Calculated properties

Within r2SCAN, the (11-20) Hf3ZrCN2 surface (R3m, #160) (t_film = 4.8 Å) is found to have a surface energy of 2.67 J/m^2.
FeCo3Ni2 (C2/m, #12) was studied in MEAM (force field), where its softest optical mode frequency at q = 0 (negative if unstable) equals 120.7 cm-1.